Compound; Space group; System; Functional; Remark; Result
ZrVN2; Pmmn; same cell size and shape as ZrTiN2; DFT-PBE; -; mean density of states in a window of roughly ±0.2 eV centred on EF 0.576 states/eV per atom
AgLiO; P4/mmm; P = 2.5 GPa; revPBE+D3(BJ); -; V/N 11 Å³ per atom
Ti2NbMo3; Cmmm; -; MACE-MPA-0 (machine-learned potential); -; V/N 16 Å³ per atom
HfTi3O8; Cmmm; +4.5% biaxial strain in the (010) plane; DFT-PBE; -; V/N 12 Å³ per atom
GeZnSSe; Amm2; -; DFT (LDA); -; theoretical E_gap 0.0 eV
Sr2SeSO2; Cm; -; SevenNet-0 (machine-learned potential); doubtful: the cells may differ in a second way, such as a distortion that only some of them made, so their differences needn't come from the stated change; total energy with respect to the R3m-ordered phase -2.765 meV per atom
Au2NiAg; F-43m; P = 10 GPa; DFT-PBE; -; V/N 15 Å³ per atom
MgZnO2; Cm; at 6 GPa; MACE-MPA-0 (machine-learned potential); -; V/N 12 Å³ per atom